Relaxed structures from a DFT study of the reaction Al(C2H5)3* → Al(C2H5)2* + C2H5* on Al-terminated Al3Ta(110) precovered with 7.2 Cl per nm²

They can include metastable forms and reference structures, such as a clean host or a free molecule. Learned potentials proposed many of the starting structures, and made any amorphous part.

A slab (Al66Cl10Ta18), relaxed in rev-vdW-DF2 with the first 48 atoms held:
94
Lattice="10.8783 0 0 -2.7196 12.8247 0 0 0 30" pbc="T T F"
Al 1.36 2.138 6
Al 4.079 2.138 6
Al 6.799 2.138 6
Al 9.518 2.138 6
Al -1.36 6.412 6
Al 1.36 6.412 6
Al 4.079 6.412 6
Al 6.799 6.412 6
Al -1.36 10.687 6
Al 1.36 10.687 6
Al 4.079 10.687 6
Al 6.799 10.687 6
Al 0 0 7.36
Ta 2.72 0 7.36
Al 5.439 0 7.36
Ta 8.159 0 7.36
Ta 0 4.275 7.36
Al 2.72 4.275 7.36
Ta 5.439 4.275 7.36
Al 8.159 4.275 7.36
Al 0 8.55 7.36
Ta 2.72 8.55 7.36
Al 5.439 8.55 7.36
Ta 8.159 8.55 7.36
Al 1.36 2.138 8.72
Al 4.079 2.138 8.72
Al 6.799 2.138 8.72
Al 9.518 2.138 8.72
Al -1.36 6.412 8.72
Al 1.36 6.412 8.72
Al 4.079 6.412 8.72
Al 6.799 6.412 8.72
Al -1.36 10.687 8.72
Al 1.36 10.687 8.72
Al 4.079 10.687 8.72
Al 6.799 10.687 8.72
Ta 0 0 10.079
Al 2.72 0 10.079
Ta 5.439 0 10.079
Al 8.159 0 10.079
Al 0 4.275 10.079
Ta 2.72 4.275 10.079
Al 5.439 4.275 10.079
Ta 8.159 4.275 10.079
Ta 0 8.55 10.079
Al 2.72 8.55 10.079
Ta 5.439 8.55 10.079
Al 8.159 8.55 10.079
Al 4.071 2.158 11.422
Al 6.816 2.164 11.428
Al 1.373 6.387 11.404
Al 4.079 6.402 11.436
Al 6.787 6.439 11.415
Al -1.355 10.694 11.414
Al 6.79 10.697 11.414
Al 1.349 2.145 11.457
Al 9.53 2.149 11.46
Al -1.36 6.423 11.463
Al 1.351 10.643 11.579
Al 4.077 10.655 11.561
Ta 0.005 4.273 12.748
Ta 5.445 4.304 12.718
Ta 2.724 8.434 12.709
Ta 8.146 8.584 12.738
Ta 2.724 0.032 12.752
Ta 8.153 0.03 12.754
Al 5.44 0.03 12.854
Al 2.722 4.285 12.921
Al 5.427 8.562 12.931
Al -0.002 0.04 12.97
Al 8.172 4.306 12.992
Al -0.007 8.533 12.963
Al 4.116 2.194 14.116
Al 6.775 2.195 14.12
Al 1.326 6.389 14.111
Al 6.834 6.434 14.11
Al -1.357 10.697 14.088
Al 6.791 10.699 14.086
Al 1.392 2.159 14.271
Al 9.482 2.162 14.273
Al 4.104 6.407 14.28
Al 9.512 6.417 14.265
Cl 2.719 9.901 14.878
Al 1.085 11.798 14.941
Al 4.353 11.807 14.944
Cl -0.011 1.503 16.056
Cl 3.098 2.587 16.106
Cl 7.775 2.673 16.108
Cl 2.491 6.095 16.061
Cl 5.745 6.801 16.08
Cl -0.367 10.648 16.296
Cl 5.81 10.667 16.302
Cl -1.192 6.573 16.428
Cl 2.72 12.575 16.491
